Formula	Space group	Functional	Result
C2H12Cl4N4O2OsS2	#81	r²SCAN+rVV10	electron occupation of the 2p subshell per nitrogen atom 4.0; nitrogen 2p band centre (filled states only, valence band top at zero) -6.28 eV; electron occupation of the 1s subshell per hydrogen atom 0.4; hydrogen 1s band centre (filled states only, valence band top at zero) -8.12 eV; electron occupation of the 3p subshell per sulfur atom 4.1; sulfur 3p band centre (filled states only, valence band top at zero) -2.95 eV
La4Pt2Ga5	P2/m	r²SCAN	electron occupation of the 5d subshell per lanthanum atom 2.1; La 5d-band center vs. E_F (occupied states) -2.43 eV; electron occupation of the 4f subshell per lanthanum atom 0.2; La 4f-band center vs. E_F (occupied states) -1.73 eV; electron occupation of the 5d subshell per platinum atom 8.9; Pt 5d-band center vs. E_F (occupied states) -3.52 eV
GaSb2Y6	#189	r²SCAN+rVV10	electron occupation of the 4d subshell per yttrium atom 2.1; Y 4d-band center vs. E_F (occupied states) -1.92 eV; electron occupation of the 4s subshell per gallium atom 1.1; Ga 4s-band center vs. E_F (occupied states) -6.50 eV; electron occupation of the 4p subshell per gallium atom 2.6; Ga 4p-band center vs. E_F (occupied states) -1.75 eV
InPd2Ti	#123	r²SCAN	electron occupation of the 5p subshell per indium atom 2.3; In 5p-band center vs. E_F (occupied states) -3.36 eV
Ba2BiSn6	#164	r²SCAN	electron occupation of the 6s subshell per bismuth atom 1.9; Bi 6s-band center vs. E_F (occupied states) -10.99 eV; electron occupation of the 6p subshell per bismuth atom 3.2; Bi 6p-band center vs. E_F (occupied states) -3.08 eV
Pb4Ti6Zr	#166	r²SCAN	electron occupation of the 6p subshell per lead atom 3.1; Pb 6p-band center vs. E_F (occupied states) -2.85 eV
CsKFeCl4	P21	r²SCAN+U+rVV10	electron occupation of the 5p subshell per cesium atom 6.0; cesium 5p band centre (filled states only, valence band top at zero) -7.43 eV; electron occupation of the 3p subshell per potassium atom 6.0; potassium 3p band centre (filled states only, valence band top at zero) -12.81 eV; electron occupation of the 3d subshell per iron atom 6.2; iron 3d band centre (filled states only, valence band top at zero) -3.69 eV
AgMnTe4	C2/m	r²SCAN+rVV10	electron occupation of the 5p subshell per tellurium atom 4.3; Te 5p-band center vs. E_F (occupied states) -3.16 eV
Nb2Ti	#139	r²SCAN	electron occupation of the 3d subshell per titanium atom 2.8; Ti 3d-band center vs. E_F (occupied states) -1.21 eV; electron occupation of the 4d subshell per niobium atom 4.4; Nb 4d-band center vs. E_F (occupied states) -1.64 eV
Ba3Pd4Bi4	Pmmm	r²SCAN+rVV10	electron occupation of the 5p subshell per barium atom 6.0; Ba 5p-band center vs. E_F (occupied states) -13.65 eV; electron occupation of the 4d subshell per palladium atom 9.5; Pd 4d-band center vs. E_F (occupied states) -2.57 eV; electron occupation of the 6s subshell per bismuth atom 1.8; Bi 6s-band center vs. E_F (occupied states) -10.95 eV
Ti3GeN	Cmcm	r²SCAN	electron occupation of the 3d subshell per titanium atom 2.8; Ti 3d-band center vs. E_F (occupied states) -2.11 eV; electron occupation of the 4s subshell per germanium atom 1.4; Ge 4s-band center vs. E_F (occupied states) -9.38 eV; electron occupation of the 4p subshell per germanium atom 3.2; Ge 4p-band center vs. E_F (occupied states) -3.22 eV
C13H8BBr9N6Pd	P-1	r²SCAN+rVV10	electron occupation of the 2p subshell per nitrogen atom 3.3; nitrogen 2p band centre (filled states only, valence band top at zero) -5.50 eV; electron occupation of the 1s subshell per hydrogen atom 0.7; hydrogen 1s band centre (filled states only, valence band top at zero) -5.09 eV; electron occupation of the 4p subshell per bromine atom 5.0; bromine 4p band centre (filled states only, valence band top at zero) -3.02 eV